According to r2SCAN+rVV10, polar orthorhombic (Pca21) ZrO2 with B on 12.5% of the cation sites and compensating vacancies on 3.12% of the O sites (relaxed lattice parameters and positions (zero stress), one Zr28B4O62 SQS, no configurational averaging) (remark: the polar phase is strongly distorted) has an effective coordination number of B of 3.0, a mean bond length of B of 1.383 Å, an effective coordination number of Zr of 6.5, a mean bond length of Zr of 2.137 Å, an effective coordination number of O of 2.8 and a mean bond length of O of 1.984 Å. At the r2SCAN+rVV10 level, boron-doped ZrO2, monoclinic P21/c polymorph, 6.25% cation-site substitution, 1.56% of O sites vacant as compensation (relaxed lattice parameters and positions (zero stress), one Zr30B2O63 SQS, no configurational averaging) shows an effective coordination number of B of 3.0, a mean bond length of B of 1.384 Å, an effective coordination number of Zr of 6.6, a mean bond length of Zr of 2.137 Å, an effective coordination number of O of 3.1 and a mean bond length of O of 2.063 Å.